Computed values

Q: What does PBEsol give for SrCa3Rh (P-1)?
A: The density of states within about 0.4 eV of the Fermi energy is 0.692 states/eV per atom.

Q: What does LDA give for Pt2PdZn4 (I4/mmm)?
A: The density of states within about 0.4 eV of the Fermi energy is 0.291 states/eV per atom.

Q: What does BLYP give for Pt substituting for Pd in MgPdNiO4 (Imma) (1 in 4)?
A: The density of states within about 0.4 eV of the Fermi energy is 0.317 states/eV per atom, the spin polarization ratio near the Fermi energy is 26.64 %, the net spin magnetic moment per cell is 7.56 μB and the highest spin moment of any atom is 1.469 μB.

Task: estimate the HSE06 result for HfMo11Ge4 (Immm) (close pair).
Answer: density of states within about 0.4 eV of the Fermi energy 0.398 states/eV per atom

Task: estimate the LDA result for a neutral missing Zn atom (site 1 of 2) in Cu2Zn3 (Fdd2) (30-atom cell) (remark: doubtful).
Answer: density of states within about 0.4 eV of the Fermi energy 0.208 states/eV per atom

Task: estimate the r2SCAN result for Pt substituting for Al in Mo3Al2C (P4132) (12.5% Pt) (remark: doubtful: the cells may differ in a second way, such as a distortion that only some of them made, so their differences needn't come from the stated change).
Answer: density of states within about 0.4 eV of the Fermi energy 0.581 states/eV per atom

Task: estimate the r2SCAN+SOC result for Sn substituting for Ga in Sr3Ir4Ga4 (I-42m) (1 in 12).
Answer: density of states within about 0.4 eV of the Fermi energy 0.511 states/eV per atom

Task: estimate the HSE06 result for a neutral missing Ni atom (next to 8 Ni and 4 Sb) in Ni6InSb (P4/mmm) (32-atom cell) (remark: doubtful: the average over energy may be far from the value at the Fermi level itself, and can even change the other way).
Answer: density of states within about 0.4 eV of the Fermi energy 0.469 states/eV per atom

Task: estimate the r2SCAN result for Y substituting for La in La3Pt4 (R-3) (1 in 12).
Answer: density of states within about 0.4 eV of the Fermi energy 0.473 states/eV per atom

Q: What does PBEsol give for a neutral Ta-on-Al antisite in Ta5WAl2C4 (P-3m1) (48-atom cell)?
A: The density of states within about 0.4 eV of the Fermi energy is 0.335 states/eV per atom.

Task: estimate the r2SCAN result for Ag12Zn3Al (P4/mmm).
Answer: density of states within about 0.4 eV of the Fermi energy 0.283 states/eV per atom

Q: What does PBEsol give for a neutral Pd-on-Bi antisite in Pd5Ag2Bi (C2/m) (32-atom cell)?
A: The density of states within about 0.4 eV of the Fermi energy is 0.716 states/eV per atom.

Task: estimate the r2SCAN result for TaAgPdCu (P4/nmm).
Answer: density of states within about 0.4 eV of the Fermi energy 0.491 states/eV per atom

Q: What does PBEsol give for a neutral missing Mn atom (site 3 of 4) in Nb3WMn8 (P3m1) (36-atom cell)?
A: The density of states within about 0.4 eV of the Fermi energy is 1.391 states/eV per atom.

Task: estimate the BEEF-vdW result for Sr6Y3CdAg5 (C2/m) (far pair).
Answer: density of states within about 0.4 eV of the Fermi energy 0.989 states/eV per atom

Q: What does v2-sregTM give for La2IrPd (Fm-3m)?
A: The density of states within about 0.4 eV of the Fermi energy is 0.615 states/eV per atom.

Q: What does SCAN+rVV10 give for WAl3 (Pmm2)?
A: The density of states within about 0.4 eV of the Fermi energy is 0.312 states/eV per atom.

Task: estimate the HISS result for a neutral missing O atom (3-fold site) in a sheet of AgSeO3 (20-atom cell).
Answer: density of states within about 0.4 eV of the Fermi energy 0.247 states/eV per atom

Q: What does PBEsol give for a neutral W vacancy (site 1 of 3) in W3MoO8 (Cm) (36-atom cell)?
A: The density of states within about 0.4 eV of the Fermi energy is 0.309 states/eV per atom.

Task: estimate the optB88-vdW result for Cd substituting for Al in Hf6InAl (P4/mmm) (1 in 4).
Answer: density of states within about 0.4 eV of the Fermi energy 0.831 states/eV per atom

Task: estimate the vdW-DF2 result for TiTaPt2Al4 (Pmm2).
Answer: density of states within about 0.4 eV of the Fermi energy 0.670 states/eV per atom

Task: estimate the HSEsol result for In substituting for Ni in B20 NiSi (P213) (1 in 16).
Answer: density of states within about 0.4 eV of the Fermi energy 0.219 states/eV per atom

Q: What does HSE06 give for Pd substituting for Rh in CaMg8Rh4 (I4/mmm) (6.25% Pd) (remark: doubtful: the average over energy may be far from the value at the Fermi level itself, and can even change the other way)?
A: The density of states within about 0.4 eV of the Fermi energy is 0.325 states/eV per atom.

Task: estimate the PBEsol result for MgScPt (P31m).
Answer: density of states within about 0.4 eV of the Fermi energy 0.757 states/eV per atom